Calculated properties

According to PBEsol on HSE06 geometries, a Tc-for-Ga substitution in ZnGaInO4 (P2/m, No. 10) (Ga and Zn ordered in rows, charge +2, spin 1, about Cs symmetry, nucleus: Tc with 5 O at 1.78 to 2.10 Å, part of the defect and with the most spin) (remark: not checked against measurements) has a quadrupole coupling eQVzz/h of ⁹⁹Tc of 56.0 MHz.

At the HSE06 level, Tc_i in c-elemental silicon (charge 0, spin 1/2, about D2d symmetry, nucleus: Tc with 10 Si at 2.43 to 2.74 Å, part of the defect and with the most spin) (remark: not checked against measurements; sensitive to the k-mesh; rough, as it's sensitive to the k-mesh) shows a quadrupole coupling eQVzz/h of ⁹⁹Tc of -22.6 MHz and a quadrupole asymmetry parameter of 0.00.